{"formula": "HgAlInTe2Se2", "sg": "C2", "xc": "SevenNet-l3i5 (machine-learned potential)", "B_0 [GPa]": 25}
{"formula": "monoclinic LuScSi2O7", "sg": "C2", "case": "biaxially strained by -1.6% in the (010) plane", "xc": "GGA-PBEsol", "longest Si–neighbour distance in the first coordination sphere [Å]": 1.640, "lattice strain perpendicular to the (010) planes [%]": 1.797}